DFT results

Compound & System & Functional & Result \\
\hline
gaseous TaF2Cl3 & - & PBE0-D3(BJ) & dipole moment 0.00 D; energy of the highest occupied molecular orbital -10.12 eV; computed HOMO-LUMO energy gap 7.20 eV; zero point energy 21.8 kJ mol⁻¹; standard absolute molar entropy, 298 K 381 J/(mol K); harmonic wavenumber of the strongest infrared band 654 cm^-1 \\
gaseous GeMe3(Me-amd) & Me-amd: N,N'-dimethylacetamidinato & PBE0-D3(BJ) & dipole moment 1.77 D; energy of the highest occupied molecular orbital -5.78 eV; computed HOMO-LUMO energy gap 5.48 eV; zero point energy 634.2 kJ mol⁻¹; standard absolute molar entropy, 298 K 524 J/(mol K); harmonic wavenumber of the strongest infrared band 1708 cm^-1 \\
gaseous Ga(O2CH)3 & name: tris(formato)gallium & ωB97M-V without VV10//ωB97X-D3(BJ) & dipole moment 0.00 D \\
isolated system of one neutral rubidium atom and one neutral hafnium atom & lowest electronic state found, positive when Hf carries the partial positive charge & scalar-relativistic r²SCAN & electric dipole moment μ(r = 1.4 Å) -0.80 D; electric dipole moment μ(r = 1.5 Å) -1.14 D; electric dipole moment μ(r = 1.6 Å) -1.51 D; electric dipole moment μ(r = 1.8 Å) -2.49 D; electric dipole moment μ(r = 2 Å) -3.72 D; electric dipole moment μ(r = 2.2 Å) -5.04 D \\
isolated system of one neutral rhodium atom and one neutral iridium atom & lowest electronic state found, positive when Ir carries the partial positive charge & scalar-relativistic r²SCAN & electric dipole moment μ(r = 0.4 Å) -1.26 D; electric dipole moment μ(r = 0.45 Å) 0.32 D; electric dipole moment μ(r = 0.5 Å) -1.76 D; electric dipole moment μ(r = 0.6 Å) 0.83 D; electric dipole moment μ(r = 0.7 Å) -0.76 D; electric dipole moment μ(r = 0.8 Å) -1.07 D \\
gaseous Si(OH)(CH3)2(N(CH3)2) & - & ωB97X-D3(BJ) & dipole moment 1.50 D \\
gaseous ZnEt(NH2) & name: amido(ethyl)zinc & ωB97M-V without VV10//ωB97X-D3(BJ) & dipole moment 0.71 D \\
gaseous Pt(CO)3 & - & PBE0-D3(BJ) & dipole moment 0.00 D; energy of the highest occupied molecular orbital -7.80 eV; computed HOMO-LUMO energy gap 4.86 eV; zero point energy 61.3 kJ mol⁻¹; standard absolute molar entropy, 298 K 369 J/(mol K); harmonic wavenumber of the strongest infrared band 2130 cm^-1 \\
isolated system of one neutral potassium atom and one neutral indium atom & lowest electronic state found, positive when In carries the partial positive charge & scalar-relativistic r²SCAN & electric dipole moment μ(r = 0.6 Å) -3.31 D; electric dipole moment μ(r = 0.7 Å) -2.66 D; electric dipole moment μ(r = 0.8 Å) -2.56 D; electric dipole moment μ(r = 0.9 Å) -3.21 D; electric dipole moment μ(r = 1 Å) -4.17 D; electric dipole moment μ(r = 1.1 Å) -5.14 D \\
gaseous InCp & - & ωB97X-D3(BJ) & dipole moment 0.81 D \\
isolated system of one neutral scandium atom and one neutral rubidium atom & lowest electronic state found, positive when Rb carries the partial positive charge & scalar-relativistic r²SCAN & electric dipole moment μ(r = 0.25 Å) 1.57 D; electric dipole moment μ(r = 0.3 Å) 1.73 D; electric dipole moment μ(r = 0.35 Å) 2.01 D; electric dipole moment μ(r = 0.4 Å) 1.36 D; electric dipole moment μ(r = 0.45 Å) 1.62 D; electric dipole moment μ(r = 0.5 Å) 1.98 D \\
isolated system of one neutral lithium atom and one neutral silver atom & lowest electronic state found, positive when Ag carries the partial positive charge & scalar-relativistic r²SCAN & electric dipole moment μ(r = 0.35 Å) -1.80 D; electric dipole moment μ(r = 0.4 Å) -1.91 D; electric dipole moment μ(r = 0.45 Å) -2.04 D; electric dipole moment μ(r = 0.5 Å) -2.20 D; electric dipole moment μ(r = 0.6 Å) -2.78 D; electric dipole moment μ(r = 0.7 Å) -3.92 D \\
gaseous [GaMe2(OH)]2 & - & PBE0-D3(BJ) & dipole moment 0.02 D; energy of the highest occupied molecular orbital -7.30 eV; computed HOMO-LUMO energy gap 6.78 eV; zero point energy 454.7 kJ mol⁻¹; standard absolute molar entropy, 298 K 508 J/(mol K); harmonic wavenumber of the strongest infrared band 864 cm^-1 \\
isolated system of one neutral vanadium atom and one neutral ruthenium atom & lowest electronic state found, positive when Ru carries the partial positive charge & scalar-relativistic r²SCAN & electric dipole moment μ(r = 0.25 Å) 1.05 D; electric dipole moment μ(r = 0.3 Å) 1.31 D; electric dipole moment μ(r = 0.35 Å) 0.37 D; electric dipole moment μ(r = 0.4 Å) -1.32 D; electric dipole moment μ(r = 0.45 Å) -3.19 D; electric dipole moment μ(r = 0.5 Å) 1.69 D \\
gaseous IrCp(CO)(NMe3) & name: carbonyl(cyclopentadienyl)(trimethylamine)iridium & ωB97M-V without VV10//ωB97X-D3(BJ) & dipole moment 4.51 D \\
isolated system of one neutral strontium atom and one neutral xenon atom & lowest electronic state found, positive when Xe carries the partial positive charge & scalar-relativistic r²SCAN & electric dipole moment μ(r = 2.4 Å) 2.46 D; electric dipole moment μ(r = 2.6 Å) 3.23 D; electric dipole moment μ(r = 2.8 Å) 3.62 D; electric dipole moment μ(r = 3 Å) 3.67 D; electric dipole moment μ(r = 3.25 Å) 3.35 D; electric dipole moment μ(r = 3.5 Å) 2.82 D \\